{"compound": "monoclinic ordered Sn0.25Si0.375Ge0.375", "space_group": "Pm", "system": "-1% uniaxial strain along [001]", "method": "r²SCAN", "longest Ge bond length in the first coordination shell [angstrom]": 2.649, "mean ε_trans [%]": 0.191}
{"compound": "orthorhombic ordered Sn0.125Ge0.25Si0.625", "space_group": "Pmm2", "method": "r²SCAN", "longest Ge bond length in the first coordination shell [angstrom]": 2.420}
{"compound": "orthorhombic ordered BaZn2AlSi0.5Ge0.5", "space_group": "Amm2", "method": "r²SCAN", "longest Ge bond length in the first coordination shell [angstrom]": 2.694}
{"compound": "Zr2PbGeS6Se2", "space_group": "Cm", "system": "at 6 GPa", "method": "r²SCAN+D3(BJ)", "longest Ge bond length in the first coordination shell [angstrom]": 2.479, "relative volume change [%]": -13.33}
{"compound": "monoclinic SrGeNb2O8", "space_group": "C2/m", "system": "-2% biaxial strain in the (001) plane", "method": "HSE", "longest Ge bond length in the first coordination shell [angstrom]": 1.897, "εzz (z normal to the (001) plane) [%]": 1.471}
{"compound": "orthorhombic ordered Sr3Si0.5Ge0.5O", "space_group": "Imm2", "system": "at 2 GPa", "method": "r²SCAN", "longest Ge bond length in the first coordination shell [angstrom]": 3.934, "relative volume change [%]": -3.589}
{"compound": "orthorhombic Cu2GeSe3", "system": "-0.5% biaxial strain in the (001) plane", "method": "r²SCAN", "longest Ge bond length in the first coordination shell [angstrom]": 2.502, "εzz (z normal to the (001) plane) [%]": 0.623}
{"compound": "orthorhombic ordered Ba2Si0.5Ge0.5O4", "space_group": "Pmn2_1", "method": "HSE", "longest Ge bond length in the first coordination shell [angstrom]": 1.770}
{"compound": "orthorhombic ZnGeO3", "space_group": "Amm2", "system": "+2.4% uniaxial strain along [010]", "method": "r²SCAN", "longest Ge bond length in the first coordination shell [angstrom]": 1.808, "mean ε_trans [%]": -0.860}
{"compound": "C49 HfGe2", "system": "-2% uniaxial strain along [001]", "method": "r²SCAN", "longest Ge bond length in the first coordination shell [angstrom]": 2.874, "mean ε_trans [%]": 0.648}
{"compound": "orthorhombic Ti8PbGe3", "space_group": "Imm2", "system": "at 7.5 GPa", "method": "r²SCAN", "longest Ge bond length in the first coordination shell [angstrom]": 2.940, "relative volume change [%]": -4.958}
{"compound": "orthorhombic ordered WSi0.75Ge1.25", "space_group": "Imm2", "system": "at 5 GPa", "method": "r²SCAN", "longest Ge bond length in the first coordination shell [angstrom]": 2.725, "relative volume change [%]": -2.295}